Computed values

- an O vacancy with added NH near the interface of amorphous HfO2 on amorphous In2O3, 5.4 Å into the amorphous HfO2 from interface 1: DFT-HSE06 (remark: one site in one model; a metastable level; the passivant doesn't stay bonded at the defect; includes a wider rearrangement of the stack; this method missed its lab check) thermodynamic transition level ε(+4/+3) relative to the valence band maximum of amorphous In2O3 1.42 eV